{"compound": "rhombohedral ordered ZnS0.8Te0.2", "space_group": "R3m", "method": "hybrid DFT (HSE06)", "calculated minimum direct band gap [eV]": 1.178}
{"compound": "Ga4C3", "space_group": "R-3m", "system": "+0.8% biaxial strain in the (0001) plane", "method": "PET-OMat-S (machine-learned potential)", "remark": "without LO-TO splitting", "highest Γ-point phonon frequency [cm-1]": 631}
{"compound": "monoclinic Y2ScAlO6", "space_group": "C2/m", "method": "DFT (PBEsol)", "average high-frequency dielectric constant": 4.548, "long-wavelength refractive index n∞ averaged over polarisation directions": 2.132}
{"compound": "hexagonal Sn2PbTe3", "space_group": "P6_322", "method": "PET-OMat-S (machine-learned potential)", "formation energy [eV per atom]": -0.30}
{"compound": "monoclinic HfMoS4", "space_group": "Pm", "method": "DFT (LDA)", "volume [Å3/atom]": 18.1}
{"compound": "rhombohedral Rb4BeP2", "space_group": "R-3m", "method": "r2SCAN+D3(BJ)-ATM", "volume [Å3/atom]": 35.5}
{"compound": "triclinic ordered AgAl0.5Ga0.5STe", "space_group": "P1", "method": "rev-vdW-DF2", "volume [Å3/atom]": 26.3}
{"compound": "orthorhombic SrYAgSe3", "space_group": "Cmcm", "method": "r2SCAN+D3(BJ)", "formation energy [eV per atom]": -1.77}
{"compound": "Cu2WBr6", "space_group": "R-3", "method": "DFT (LDA)", "remark": "doubtful: it includes the strain energy of another functional's geometry", "formation energy [eV per atom]": -0.52}
{"compound": "triclinic Na2YAgIBr5", "space_group": "P1", "method": "MACE-MPA-0 (machine-learned potential)", "remark": "doubtful: the cell and its end members may not have kept one structure", "mixing energy relative to Na2YAgI6 and Na2YAgBr6 in the R3 structure [meV/atom]": -6.402}
{"compound": "cubic PdCuGa2", "space_group": "Fm-3m", "method": "DFT (LDA)", "B0 [GPa]": 155}
{"compound": "rhombohedral HfW2C2", "space_group": "R-3m", "method": "DFT (PBEsol)", "DOS within ~0.2 eV of EF [states/eV per atom]": 0.434, "polycrystalline shear modulus in the Voigt-Reuss-Hill approximation [GPa]": 166.8, "polycrystalline Young's modulus (Hill) [GPa]": 424.2, "elastic constant C11 [GPa]": 537.0, "elastic constant C12 [GPa]": 145.2, "elastic constant C13 [GPa]": 227.5}
{"compound": "orthorhombic TaBiV2O10", "space_group": "Amm2", "method": "DFT (r2SCAN)", "lowest optical phonon frequency at Γ (imaginary shown as negative) [cm-1]": -52.31, "average high-frequency dielectric constant": 5.325, "long-wavelength refractive index n∞ averaged over polarisation directions": 2.308}
{"compound": "orthorhombic Cs3TaSe2Po2", "space_group": "Fmm2", "method": "r2SCAN+rVV10", "volume [Å3/atom]": 45.1}
{"compound": "SrRhO6I", "space_group": "P312", "method": "r2SCAN+rVV10", "formation energy [eV per atom]": -1.40}
{"compound": "Mg2GeO4", "space_group": "Fddd", "method": "sX-LDA", "remark": "doubtful: it includes the strain energy of another functional's geometry", "structural energy difference relative to the Fd-3m form [meV/atom]": 177.3}